When Sr2Mn2O5 in Pbam is calculated with DFT (r2SCAN), the ρ is 5.40 g/cc, the energy above the lowest-energy combination of other phases is -26 meV/atom and the cohesive energy (E_coh) is 5.32 eV/atom.
We ran DFT (r2SCAN) on C15b LuMgNi4 and found that its E_f is -0.37 eV/atom.
When HgCo3O6 in C2/m is calculated with r2SCAN+U, the calculated bandgap is 1.39 eV.
We ran r2SCAN+rVV10 on La2TaReN6 in R3 and found that its E_f is -1.28 eV/atom.
We ran DFT (r2SCAN) on RbCuF4 in I4/mcm and found that its F2 release energy is 1.06 eV per molecule and its mass of F2 liberated in step 1 per unit mass of starting material is 2.5 %.
When PbThOS2 in P4/nmm is calculated with r2SCAN+rVV10, the ρ is 8.23 g/cc, the energy above the lowest-energy combination of other phases is 50 meV/atom and the cohesive energy (E_coh) is 5.96 eV/atom.
When CsCuI2 in C2/c is calculated with r2SCAN+rVV10, the average volume per atom is 38.5 Å³/atom.
When Ta4Co3Sn4 in P-43m (spin-unpolarized) is calculated with DFT (r2SCAN), the ρ is 11.31 g/cc, the cohesive energy (E_coh) is 5.37 eV/atom and the electronic DOS g(E_F) is 0.24 per eV per atom.
When La4Co4O11 in Pm is calculated with r2SCAN+U, the total magnetic moment per atom is 0.00 μB per atom.
We ran DFT (r2SCAN) on Co3TeSe2 in Pmmn (spin-unpolarized) and found that its ρ is 6.57 g/cc, its cohesive energy (E_coh) is 3.69 eV/atom and its electronic DOS g(E_F) is 0.968 per eV per atom.
We ran DFT (r2SCAN) on LuBiTa2O8 in I-4 and found that its E_f is -2.93 eV/atom.
We ran DFT-PBE on Mn3RhB in P4mm (spin-unpolarized) and found that its ρ is 8.33 g/cc, its cohesive energy (E_coh) is 4.59 eV/atom and its electronic DOS g(E_F) is 1.15 per eV per atom.
We ran r2SCAN+U on CrF2 (chromium difluoride) in C2/m and found that its max. atomic moment is 2.90 μ_B, its volume magnetization μ_0M is 0.00 T and its energy change from FM to the most stable non-FM ordering is -89.7 meV per magnetic atom. When CrF2 (distorted rutile, P21/c) is measured, the ordered moment is 3.96 μB (for Cr).
We ran r2SCAN+U+rVV10 on VReCl6 in P-31c and found that its calculated bandgap is 1.23 eV.
When ordered Ta1.5Nb0.5GaC in P3m1 is calculated with DFT (r2SCAN), the ρ is 11.66 g/cc, the cohesive energy (E_coh) is 6.99 eV/atom and the electronic DOS g(E_F) is 0.38 per eV per atom.
We ran DFT (r2SCAN) on Cs3AsCl6 in R-3c and found that its E_f is -1.72 eV/atom.